a-Al2O3 with F coverage of 7.2 nm⁻², O atom (bonded to O and Al of the surface) of adsorbed atomic O, coverage 0.90 per nm² | PBEsol ΔSCF on r2SCAN+rVV10 geometries (remark: its lab check passed, but had no case like this; one small patch, and a learned potential made the glass; the surface is metastable, as it has a lower form; a bond of the surface opens; less sure, as electrons probably drifted into a level that the hole pulls down) | O 1s core-level binding energy (CLBE, from the surface's pre-adsorption vacuum level, aligned to one measured peak): 538.70 eV | oxygen 1s core-electron binding energy shift (ΔCEBE) from the same level in the substrate: 0.96 eV
amorphous SiO2 bearing 4.1 OH groups per square nanometer, O atom (bonded to C and Hf, and to Si of the surface) of intact adsorbed Hf(OMe)4, coverage 0.69 per nm² | r2SCAN ΔSCF on r2SCAN+rVV10 geometries (remark: its lab check passed, but had no case like this; one small patch, and a learned potential made the glass; the surface is metastable, as it has a lower form) | O 1s core-level binding energy (CLBE, from the surface's pre-adsorption vacuum level, aligned to one measured peak): 538.02 eV | oxygen 1s core-electron binding energy shift (ΔCEBE) from the same level in the substrate: -0.19 eV | O 1s core-level shift excluding final-state screening, relative to the same line of the substrate: 0.18 eV | final-state (screening) contribution to the O 1s binding energy shift from the substrate line: -0.37 eV
hydroxylated monoclinic HfO2(001), with 7.6 bridging OH per nm², surface O atom (bonded to H and 2 Hf, and to Hf of the adsorbate; 0.2 Å above the adsorbate-free surface's top heavy atom) beside the adsorbed product of the step O-Hf(NEtMe)3* + H2O → O-Hf(NEtMe)2(OH)* + HNEtMe (earlier: Hf(NEtMe)4 binds at O-H and loses NEtMe as HNEtMe), coverage 0.95 per nm² | r2SCAN ΔSCF on r2SCAN+rVV10 geometries (remark: its lab check passed, but had no case like this; the product may have lower forms) | O 1s core-level binding energy (CLBE, from the surface's pre-adsorption vacuum level, aligned to one measured peak): 537.34 eV | oxygen 1s core-electron binding energy shift (ΔCEBE) from the same level in the substrate: 2.04 eV | O 1s core-level shift excluding final-state screening, relative to the same line of the substrate: 1.10 eV | final-state (screening) contribution to the O 1s binding energy shift from the substrate line: 0.94 eV